Task: estimate the PBEsol on r2SCAN+rVV10 geometries result for a free-standing (100) film of 6 cation layers cut from monoclinic (P21/c) ZrO2 (with 1 H2O taken up on each face per 28 Å² cell) (remark: the same calculation in r2SCAN+rVV10 missed its lab check).
Answer: γ_surf (mean of both faces, relative to the crystal and free H2O at 0 K) 0.64 J m⁻² and mean H2O uptake energy per molecule, relative to the adsorbate-free film (negative if downhill) -1.660 eV

Q: What does PBEsol on r2SCAN+rVV10 geometries give for an antipolar o-HfO2 (100) film (Pbca, freestanding, 6 cation layers thick) (indexed with a = 10.0 Å, b = 5.2 Å, c = 5.0 Å, slab cell relaxed in plane, per-area values normalized to the as-cut area, no adsorbates) (remark: not checked against measurements)?
A: The γ_surf (mean of both faces) is 1.93 J m⁻², the energy with respect to the bulk monoclinic (P21/c) phase is 571.2 meV per cation, the total energy of the corresponding bulk phase relative to the bulk m-phase (P21/c) is 42.3 meV per cation and the absolute electrostatic potential energy difference between the vacuum regions on either side of the slab is 0.00 eV.

Q: What does r2SCAN+rVV10 give for a free-standing (-111) film of 8 cation layers cut from monoclinic (P21/c) Hf0.5Zr0.5O2 (Hf and Zr in alternate planes, with 4 × (O replaced by 2 F) on each face per 44 Å² cell) (remark: not checked against measurements)?
A: The γ_surf (mean of both faces, relative to the crystal and free HF and H2O at 0 K) is -1.09 J m⁻², the E_form referenced to monoclinic P21/c bulk and free molecular HF and H2O at 0 K is -187.7 meV per cation, the reaction energy relative to the bare film per O replaced by 2 F, consuming HF and releasing H2O (negative if favorable) is -1.731 eV, the absolute electrostatic potential energy difference between the vacuum regions on either side of the slab is 0.32 eV and the ΔIP vs. bare film (bulk VBM reference, mean of both surfaces) is 2.55 eV.